Calculated properties

Q: What does HSE give for an O vacancy with added 2 H near the interface of amorphous SiO2 on amorphous InGaZnO4 (model 2) (distance from interface 2 into the amorphous InGaZnO4: 1.3 Å) (remark: one site in one model; shallow levels aren't counted; the passivant doesn't stay bonded at the defect)?
A: The most stable defect charge state with the Fermi energy at the amorphous InGaZnO4 valence-band edge is 4 e and the q(E_F = E_CBM), a-InGaZnO4 is 2 e.

Q: What does r²SCAN give for oxygen vacancy with incorporated nitrogen near the interface between amorphous Al2O3 and the amorphous InGaZnO4 beneath it (distance from interface 2 into the amorphous Al2O3: 2.0 Å) (remark: one site in one model; shallow levels aren't counted; its depth differs with its charge)?
A: The most stable defect charge state with the Fermi energy at the amorphous InGaZnO4 valence-band edge is 2 e and the q(E_F = E_CBM), a-InGaZnO4 is 0.00 e.